DFT results

Task: estimate the MACE-MPA-0 (machine-learned potential) result for a neutral hafnium vacancy (site 1 of 3) in Hf3Zr3CN5 (P3m1) (36-atom supercell, referenced to the pure elements).
Answer: E_f 3.33 eV

Q: What does MACE-MPA-0 (machine-learned potential) give for a neutral tantalum interstitial in Cs2TaBr6 (Fm-3m) (36-atom supercell, referenced to the pure elements)?
A: The E_f is 3.33 eV.

Q: What does PBEsol give for a neutral In-on-Al antisite in In2AlP2As (Cm) (36-atom cell, from the pure elements)?
A: The E_f is 0.69 eV.

Q: What does r2SCAN+rVV10 give for a neutral selenium vacancy (site 6 of 6) in a sheet of ScBiSb2Se6 (20-atom supercell, referenced to the pure elements) (remark: doubtful: it includes the strain energy of another functional's geometry)?
A: The E_f is 1.80 eV.

Task: estimate the PBEsol result for a neutral titanium-on-hafnium antisite defect (site 1 of 2) in Hf4ZrTiN6 (P3) (36-atom supercell, referenced to the pure elements).
Answer: E_f 0.27 eV

Task: estimate the AM05 result for a neutral indium vacancy (site 3 of 3) in In6AlSb7 (I-4m2) (28-atom supercell, referenced to the pure elements) (remark: doubtful: it includes the strain energy of another functional's geometry).
Answer: E_f 2.63 eV

Q: What does HSE06 give for a neutral gadolinium vacancy in CsGdS2 (R-3m) (28-atom supercell, referenced to the pure elements) (remark: doubtful: it includes the strain energy of another functional's geometry)?
A: The E_f is 11.13 eV.

Task: estimate the r²SCAN result for a neutral phosphorus interstitial in Zr4GaPN2 (P-6m2) (32-atom supercell, referenced to the pure elements) (remark: doubtful: a reported test of magnetic order or of stability may not show what is said of it).
Answer: E_f -0.52 eV